| Crystal | Space group | System | Functional | Remark | Result |
|---|---|---|---|---|---|
| Mg₂CeNi₉ | R3̄m | Co_Ni (site 1 of 3), 1 in 36 | DFT (PBEsol) | - | average DOS within approximately ±0.4 eV of the Fermi level 1.176 states/eV per atom; electron spin polarization in an energy window around E_F -13.48 %; maximum local spin moment 1.058 μB |
| TiRuRhAl | F4̄3m | - | PET-OMAD-S (machine-learned potential) | - | bulk modulus B 206 GPa |
| Y₂PtPd₅ | Pbam | - | r2SCAN meta-GGA | - | average DOS within approximately ±0.4 eV of the Fermi level 0.549 states/eV per atom |
| Ag₂GaAl₄(112̄0) slab | R3̄m | 7.5 Å film | DFT (PBEsol) | - | electron work function 4.29 eV |
| Hf₄ZnInN₂ | P6̄m2 | neutral Zn_In, 32-atom cell | r2SCAN meta-GGA | - | mean radial displacement of the defect's first coordination shell (positive outward) -0.019 Å; maximum host-atom displacement 0.050 Å |
| MoCrAs₃P | Cm | - | PET-OMat-S (machine-learned potential) | - | polycrystalline shear modulus in the Voigt-Reuss-Hill approximation 84.69 GPa; aggregate Young's modulus Y (VRH) 207.2 GPa; highest Γ-point phonon frequency of the simulation cell 365.1 cm-1; enthalpy of mixing ΔH_mix from the Cm end members MoCrAs₄ and MoCrP₄ -4.692 meV per atom; polycrystalline Poisson's ratio ν (Hill average) 0.223; polycrystalline longitudinal elastic wave velocity v_l 5.754 km s⁻¹ |
| ZnWO₄(001) slab | P2₁/c | 5.1 Å film | r2SCAN+rVV10 | - | theoretical E_gap 3.07 eV |
| TiPd2 | I4/mmm | As substituting for Pd, 1 in 18 | r2SCAN+D3(BJ) | doubtful: it includes the strain energy of another functional's geometry | ΔE_sub -0.70 eV |
| Sn2Ge3Se2Te3 | R3m | (11-20) surface, 8.3 Å film | SCAN | doubtful: it includes the strain energy of another functional's geometry | surface energy 0.28 J m-2 |
| MgZnSiO₄ | Pmc2₁ | neutral Vac_Mg, 28-atom cell | HSE06 hybrid DFT | - | theoretical largest E_g near the Fermi energy 4.295 eV; theoretical energy of the lowest unoccupied state relative to the highest occupied state 0.254 eV; net spin magnetisation per cell 2 μB; maximum local spin moment 0.323 μB |
| CaNi₂In₂(100) slab | I4/mmm | 8.6 Å film | HISS | - | electron work function 3.94 eV |
| Y₂Pd₅Cu₅ | Pmmm | - | r2SCAN meta-GGA | - | average DOS within approximately ±0.4 eV of the Fermi level 0.309 states/eV per atom |
| Au₂Al(010) slab | Cmc2₁ | 13.3 Å film | PET-OMat-S (machine-learned potential) | - | surface energy 1.04 J m-2 |
| W₃Rh₅ | Amm2 | neutral Vac_W (site 3 of 3), 32-atom cell | r2SCAN meta-GGA | - | mean radial displacement of the defect's first coordination shell (positive outward) -0.017 Å; maximum host-atom displacement 0.119 Å |
| Pt₅NiCu₄(110) slab | P4/mmm | 5.8 Å film | r2SCAN meta-GGA | - | electron spin polarization in an energy window around E_F -31.05 %; maximum local spin moment 1.214 μB |
| Ge3Si7C2 | Cm | neutral Si vacancy (site 4 of 7), 36-atom cell | r2SCAN meta-GGA | doubtful: the result may have an error that comes from the set-up or the analysis | mean radial displacement of the defect's first coordination shell (positive outward) 0.304 Å |
| NaHg | Cmcm | (001) surface, 7.7 Å film | PET-OMat-S (machine-learned potential) | - | surface energy 0.25 J m-2 |
| TaW2Mo | - | (010) film, about 11 Å thick (on the ordered crystal's own axes), with Ti for the outermost Mo | r2SCAN meta-GGA | - | electron work function 4.79 eV |
| Sc₆MnAs₂ | P6̄2m | - | r2SCAN+rVV10 | - | average volume per atom 19.6 Å3/atom |
| YPdZn | P-62m | (10-10) surface, 6.2 Å film | r2SCAN meta-GGA | doubtful | average DOS within approximately ±0.2 eV of the Fermi level 0.622 states/eV per atom |
| MnAl₅(101̄0) slab | P6̄2m | 4.0 Å film | HSE12s | - | magnetization M 0.56 μ_B/atom |
| MoO₂Cl₂ | Cc | neutral Vac_Cl (site 2 of 2), 30-atom cell, from the pure elements | r2SCAN+rVV10 | - | energy of formation 1.88 eV |
| FeCo₅Ni₂(100) slab | I4/mmm | 3.5 Å film | r2SCAN+rVV10 | - | magnetization M 1.83 μ_B/atom |
| MgHfRhGa | F4̄3m | neutral Vac_Ga, 32-atom cell, from the pure elements | r2SCAN meta-GGA | - | energy of formation 1.16 eV |
| Cs2ZrSe3 | Cmcm | - | r2SCAN meta-GGA | - | theoretical largest E_g near the Fermi energy 1.753 eV; theoretical energy of the lowest unoccupied state relative to the highest occupied state 1.753 eV |
| Zr3Re8Al | P3m1 | - | MACE-MPA-0 (machine-learned potential) | - | formation energy from the elements -0.26 eV per atom |
| CuBi₄Te₇ | P3̄m1 | Ti_Bi (site 2 of 2), 1 in 12 | TM | doubtful: it includes the strain energy of another functional's geometry | ΔE_sub -0.94 eV |
| Cu₃Au₃Ag₂In₆Sn₂ | Fmm2 | - | DFT (PBEsol) | - | average volume per atom 19.3 Å3/atom |
| ordered Hf₀.₂₅Zr₁.₇₅S | C2/m | close pair | GFN1-xTB (tight binding) | - | average DOS within approximately ±0.4 eV of the Fermi level 4.124 states/eV per atom; defect–defect interaction energy (negative if attractive) -1.408 eV |
| ordered Sb₂Se₀.₅Te₂.₅ | R3m | As_Te (site 2 of 5), 6.67% As | DFT-LDA | - | theoretical energy of the lowest unoccupied state relative to the highest occupied state 0.000 eV |
| V4Fe3Co | P4/mmm | neutral Co vacancy, 32-atom cell, from the pure elements | PET-OMat-S (machine-learned potential) | - | energy of formation 1.56 eV |
| LaInOSe₂(110) slab | Aem2 | 7.9 Å film | HSE06 hybrid DFT | - | ionization energy 5.93 eV |